Computed values

r2SCAN+U gives V3Ra2O9 (Cc) an elastic shear modulus of 37 GPa and an elastic modulus (E) of 96 GPa.
G0W0@r2SCAN predicts that Ca3TeO6 (P21/c) (start: r²SCAN) has a G0W0-corrected r2SCAN minimum direct band gap of 6.64 eV and a direct QP gap minus fundamental QP gap (G_0W_0 from r2SCAN) of 0.30 eV.
r2SCAN+D4 predicts that o-Zr3N4(100) has an ionization potential (IP) of 5.67 eV.
r2SCAN+rVV10 predicts that GaZnPS (Cc) (spin polarisation off) has a theoretical density of 4.14 g/cm^3 and an E_coh per atom of 3.50 eV atom⁻¹.
r²SCAN gives GaY3N2 (P63/mmc) a bulk modulus B0 of 113 GPa.
r²SCAN gives a zinc interstitial in Ta2Ti4C5 (C2/m) a binding energy for single-Zn insertion of -2.97 eV, a voltage on addition of one Zn atom of -1.48 V, an effective volume of one added zinc atom of 12.3 Å³ and a change in total cell magnetisation on addition of one zinc atom of 0.00 μB.
GGA-PBEsol predicts that Zr5Sb4 (P63/mcm) has a theoretical density of 8.09 g/cm^3, a decomposition energy ΔEd (compound minus competing phases) of 40 meV/atom and a DOS at the Fermi level of 0.69 per eV per atom.
r2SCAN+rVV10 predicts that SnBeAg2Se4 (I-4) has a volume per atom of 24.1 A^3/atom.
r²SCAN gives Nb3S2 (I4/mmm) an elastic shear modulus of 49 GPa and an elastic modulus (E) of 118 GPa.
r²SCAN gives CrCd7Ag16Si8O32 (C2) a net spin moment of 0.00 μB per atom.
a hydrogen-like model (on r2SCAN's band mass) gives a chlorine interstitial in In2MgN2 (R-3m) (remark: a hydrogen-like estimate) a donor energy level below the bottom of the conduction band of 0.00 eV and a deepest defect level measured from the nearest band edge of 0.00 eV.
r2SCAN+rVV10 predicts that NiYB4(111) (I4/mmm) (spin polarisation off) has a surface energy per unit area of 2.21 J m-2.